Simulation summary

compound	case	theory	remark	result
C₂H₆* → C₂H₅* + H* on Co/Si-terminated CoSi(100)	-	rev-vdW-DF2	-	d(C–H) at the transition state for the bond being cleaved 1.69 Å; magnitude of the imaginary vibrational wavenumber at the saddle point, slab kept rigid 657 cm-1; Bader charge on the adsorbate in the transition state (net) -0.27 e; zero-point energy correction to the forward activation energy -0.12 eV
reaction Rh(cod)* → Rh(cyclo[CH2CH2CHCHCH2CHCHCH])* + H* on Rh(111) precovered with 4.0 N per nm²	1.01 nm² cell, cod: 1,5-cyclooctadiene	rev-vdW-DF2	the barrier may be too low, as DFT didn't follow the whole path	d(C–H) at the transition state for the bond being cleaved 1.44 Å; magnitude of the imaginary vibrational wavenumber at the saddle point, slab kept rigid 890 cm-1; Bader charge on the adsorbate in the transition state (net) 0.68 e; zero-point energy correction to the forward activation energy -0.17 eV
reaction Ru(cymene)(tmm)* + O* → Ru(CH2C(CH)CH2)(cymene)* + OH* on Ru(0001)	cymene: p-cymene, tmm: trimethylenemethane	rev-vdW-DF2	-	d(C–H) at the transition state for the bond being cleaved 1.54 Å; d(H–O) at the transition state for the incipient bond 1.30 Å; magnitude of the imaginary vibrational wavenumber at the saddle point, slab kept rigid 1455 cm-1; Bader charge on the adsorbate in the transition state (net) -0.65 e; zero-point energy correction to the forward activation energy -0.08 eV
the reaction cyclo[CCHCHCHCHCH]* → cyclo[CCCHCHCHCH]* + H* on Si-terminated Mo3Si(110)	-	rev-vdW-DF2	-	d(C–H) at the transition state for the bond being cleaved 1.62 Å; magnitude of the imaginary vibrational wavenumber at the saddle point, slab kept rigid 911 cm-1; Bader charge on the adsorbate in the transition state (net) -1.11 e; zero-point energy correction to the forward activation energy -0.16 eV
elementary step CH₂CNHCH₂* + * → CH₂CNHCH* + H* on Co(0001)	-	rev-vdW-DF2	-	d(C–H) at the transition state for the bond being cleaved 1.63 Å; magnitude of the imaginary vibrational wavenumber at the saddle point, slab kept rigid 811 cm-1; Bader charge on the adsorbate in the transition state (net) -0.74 e; zero-point energy correction to the forward activation energy -0.13 eV
the reaction CH3C(N)CHO* + O* → CH3C(N)CO* + OH* on Cu(111)	-	rev-vdW-DF2	-	d(C–H) at the transition state for the bond being cleaved 1.46 Å; d(H–O) at the transition state for the incipient bond 1.16 Å; magnitude of the imaginary vibrational wavenumber at the saddle point, slab kept rigid 1094 cm-1; Bader charge on the adsorbate in the transition state (net) -1.24 e; zero-point energy correction to the forward activation energy -0.21 eV
CH₃CHCH* dissociation to CH₃CCH* and H* on the Mo/N termination of β-Mo₂N(001)	-	rev-vdW-DF2	-	d(C–H) at the transition state for the bond being cleaved 1.70 Å; magnitude of the imaginary vibrational wavenumber at the saddle point, slab kept rigid 648 cm-1; Bader charge on the adsorbate in the transition state (net) -1.05 e; zero-point energy correction to the forward activation energy -0.11 eV
reaction C6H6* → cyclo[CCHCHCHCHCH]* + H* on Si-terminated C54-TiSi2(111)	-	rev-vdW-DF2	-	d(C–H) at the transition state for the bond being cleaved 1.50 Å; magnitude of the imaginary vibrational wavenumber at the saddle point, slab kept rigid 976 cm-1; Bader charge on the adsorbate in the transition state (net) -0.59 e; zero-point energy correction to the forward activation energy -0.18 eV
dissociation of CHNH* into CNH* and H* on Si-terminated hexagonal MoSi₂(101̄1)	-	rev-vdW-DF2	-	d(C–H) at the transition state for the bond being cleaved 1.60 Å; magnitude of the imaginary vibrational wavenumber at the saddle point, slab kept rigid 985 cm-1; Bader charge on the adsorbate in the transition state (net) -1.53 e; zero-point energy correction to the forward activation energy -0.16 eV
conversion of surface-bound cyclo[CCCH₂CH₂CH(O)CHCH₂CH₂] to cyclo[CCCH₂CH₂CCH(O)CH₂CH₂] by O adatoms, with OH* as co-product, on Ir(211)	-	rev-vdW-DF2	a lower path, on which other bonds change too, may exist; a much lower path may exist	d(C–H) at the transition state for the bond being cleaved 1.47 Å; d(H–O) at the transition state for the incipient bond 1.19 Å; magnitude of the imaginary vibrational wavenumber at the saddle point, slab kept rigid 1371 cm-1; Bader charge on the adsorbate in the transition state (net) -1.20 e; zero-point energy correction to the forward activation energy -0.18 eV
reaction CH₃CNCH(a) → CH₃CNC(a) + H(a) on δ-Ni₂Si(100), Ni termination, b < a < c axis convention	-	rev-vdW-DF2	-	d(C–H) at the transition state for the bond being cleaved 1.68 Å; magnitude of the imaginary vibrational wavenumber at the saddle point, slab kept rigid 670 cm-1; Bader charge on the adsorbate in the transition state (net) -0.60 e; zero-point energy correction to the forward activation energy -0.15 eV
formation of cyclo[CCCHCHCH]* and H* from cyclo[CCHCHCHCH]* on the CoAl(110) facet with Al/Co termination	-	rev-vdW-DF2	-	d(C–H) at the transition state for the bond being cleaved 1.50 Å; magnitude of the imaginary vibrational wavenumber at the saddle point, slab kept rigid 741 cm-1; Bader charge on the adsorbate in the transition state (net) -1.46 e; zero-point energy correction to the forward activation energy -0.14 eV
reaction Ti(CH3CH(CH3)O)4* → Ti(CH3CH(CH3)O)3(CH3C(CH3)O)* + H* on Al-terminated Al3Ti(110)	-	rev-vdW-DF2	-	d(C–H) at the transition state for the bond being cleaved 1.71 Å; magnitude of the imaginary vibrational wavenumber at the saddle point, slab kept rigid 1182 cm-1; Bader charge on the adsorbate in the transition state (net) -2.64 e; zero-point energy correction to the forward activation energy -0.21 eV
formation of cyclo[C(CC)CCHCHCH]* and H* from cyclo[C(CCH)CCHCHCH]* on the IrAl(110) facet with Al/Ir termination	-	rev-vdW-DF2	-	d(C–H) at the transition state for the bond being cleaved 1.43 Å; magnitude of the imaginary vibrational wavenumber at the saddle point, slab kept rigid 932 cm-1; Bader charge on the adsorbate in the transition state (net) -1.37 e; zero-point energy correction to the forward activation energy -0.17 eV
reaction Ti(C6H6)2* → Ti(cyclo[CCHCHCHCHCH])(C6H6)* + H* on Si-terminated TiSi(210) (axes b < c < a)	-	rev-vdW-DF2	-	d(C–H) at the transition state for the bond being cleaved 1.46 Å; magnitude of the imaginary vibrational wavenumber at the saddle point, slab kept rigid 882 cm-1; Bader charge on the adsorbate in the transition state (net) -0.41 e; zero-point energy correction to the forward activation energy -0.15 eV
the reaction acac* → CH3C(O)CHC(CH2)O* + H* on Si-terminated NiSi2(111)	acac: acetylacetonate	rev-vdW-DF2	-	d(C–H) at the transition state for the bond being cleaved 1.57 Å; magnitude of the imaginary vibrational wavenumber at the saddle point, slab kept rigid 945 cm-1; Bader charge on the adsorbate in the transition state (net) -1.69 e; zero-point energy correction to the forward activation energy -0.15 eV
Ti(CH₃)* → Ti(CH₂)* + H* on N/Ti-terminated TiN(100)	-	rev-vdW-DF2	the program warned about an electronic state; the barrier may be too low, as DFT didn't follow the whole path	d(C–H) at the transition state for the bond being cleaved 1.56 Å; magnitude of the imaginary vibrational wavenumber at the saddle point, slab kept rigid 1012 cm-1; Bader charge on the adsorbate in the transition state (net) 0.10 e; zero-point energy correction to the forward activation energy -0.12 eV
the reaction Ni(EtCp)* → Ni(cyclo[C(CHCH3)CHCHCHCH])* + H* on Ni/Si-terminated NiSi(111)	-	rev-vdW-DF2	the barrier may be too low, as DFT didn't follow the whole path	d(C–H) at the transition state for the bond being cleaved 1.80 Å; magnitude of the imaginary vibrational wavenumber at the saddle point, slab kept rigid 207 cm-1; Bader charge on the adsorbate in the transition state (net) -0.65 e; zero-point energy correction to the forward activation energy -0.16 eV
bond cleavage in CH₃CHCH* yielding CH₃CCH* + H* on ε-TaN(101̄1) terminated by N atoms	-	rev-vdW-DF2	-	d(C–H) at the transition state for the bond being cleaved 1.70 Å; magnitude of the imaginary vibrational wavenumber at the saddle point, slab kept rigid 554 cm-1; Bader charge on the adsorbate in the transition state (net) -1.25 e; zero-point energy correction to the forward activation energy -0.10 eV
*CH₃CH + *O → *CH₂CH + *OH on W(110)	-	rev-vdW-DF2	-	d(C–H) at the transition state for the bond being cleaved 1.52 Å; d(H–O) at the transition state for the incipient bond 1.22 Å; magnitude of the imaginary vibrational wavenumber at the saddle point, slab kept rigid 1336 cm-1; Bader charge on the adsorbate in the transition state (net) -1.70 e; zero-point energy correction to the forward activation energy -0.11 eV
reaction Mo(PhMe)2* → Mo(cyclo[C(CH2)CHCHCHCHCH])(PhMe)* + H* on Mo(110)	-	rev-vdW-DF2	-	d(C–H) at the transition state for the bond being cleaved 1.46 Å; magnitude of the imaginary vibrational wavenumber at the saddle point, slab kept rigid 943 cm-1; Bader charge on the adsorbate in the transition state (net) -0.77 e; zero-point energy correction to the forward activation energy -0.13 eV
the reaction C2H5* → C2H4* + H* on Pt(111)	-	rev-vdW-DF2	-	d(C–H) at the transition state for the bond being cleaved 1.53 Å; magnitude of the imaginary vibrational wavenumber at the saddle point, slab kept rigid 804 cm-1; Bader charge on the adsorbate in the transition state (net) 0.19 e; zero-point energy correction to the forward activation energy -0.13 eV
CH₂CH* ⟶ C₂H₂* + H* at the Si-terminated (011) facet of IrSi (lattice constants b < a < c)	-	rev-vdW-DF2	-	d(C–H) at the transition state for the bond being cleaved 1.60 Å; magnitude of the imaginary vibrational wavenumber at the saddle point, slab kept rigid 674 cm-1; Bader charge on the adsorbate in the transition state (net) -1.37 e; zero-point energy correction to the forward activation energy -0.14 eV
reaction Ti(N(CH3)2)* → Ti(CH3NCH2)* + H* on Si/Ti-terminated Ti5Si3(0001)	-	rev-vdW-DF2	the program warned about an electronic state	d(C–H) at the transition state for the bond being cleaved 1.39 Å; magnitude of the imaginary vibrational wavenumber at the saddle point, slab kept rigid 585 cm-1; Bader charge on the adsorbate in the transition state (net) 0.25 e; zero-point energy correction to the forward activation energy -0.10 eV